DFT results

| formula | symmetry | theory | remark | K0 [GPa] |
|---|---|---|---|---|
| Al4NP2As | P-4m2, no. 115 | PET-OMat-S (machine-learned potential) | - | 91 |
| CaPd3Ge | P4mm, no. 99 | PET-OMat-S (machine-learned potential) | - | 93 |
| Sc5TiIn2N2 | I4/mmm | PET-OMat-S (machine-learned potential) | - | 110 |
| NbRhSn | F-43m, no. 216 | PBEsol | - | 174 |
| Au2In | Cmc21, no. 36 | PET-OMat-S (machine-learned potential) | doubtful: it relaxed to a cell whose proportions differ from the given one's by over 8% | 84 |
| InAl2P2As | P3m1, no. 156 | PET-MAD-S 1.6+D3(BJ) (machine-learned potential) | - | 72 |
| YHfNO2 | I212121 | PBEsol | - | 195 |
| Sc2ZrN3 | Immm | HSE06 | - | 237 |